compound  system  theory  remark  result
a single Ta adatom on Rh(111) under 1.5% of biaxial tension  -  r2SCAN+rVV10  this method missed its lab check on metal adatoms; the slab's magnetism may be an artefact  adsorption energy from the free atom (negative if bound) -8.218 eV
3C-silicon carbide  substitutional copper impurity at the silicon site (CuSi), total spin moment of 2 μB in the -1 charge state and 1 μB in the -2 charge state  HISS + one-dimensional multiphonon theory with HSE06 coupling  the spin is unsure; from an extrapolated curve; such values missed their lab check badly, and real capture can be far faster  direct multiphonon capture cross-section at 300 K (electron capture at charge -1) 6.6e-17 cm²
amorphous Al2O3 surface with F at an areal density of 7.2 atoms/nm²  C atom (bonded to 2 H, C and Ga, and to Al of the surface) of intact adsorbed GaEt3, surface coverage 0.90 nm⁻²  PBEsol ΔSCF on r2SCAN+rVV10 geometries  not checked against measurements; one small patch, and a learned potential made the glass; the surface is metastable, as it has a lower form; a bond of the surface opens  core-level C 1s binding-energy shift (relative to C bonded to 2 H, C and Ga in gaseous GaEt3) 1.09 eV
InGaZnO4 (amorphous)  Zn atom (bonded to 4 O; 3.78 Å from the defect) at interstitial H (charge +1; as a hydroxyl; nearest metals Zn at 2.6 Å, In at 2.6 Å, Ga at 2.6 Å, In at 2.7 Å and Zn at 2.8 Å)  HSE06 on r2SCAN geometries  such values missed their lab check; a learned potential made the glass; includes a lasting rearrangement of the glass  quadrupole coupling C_Q of ⁶⁷Zn -18.2 MHz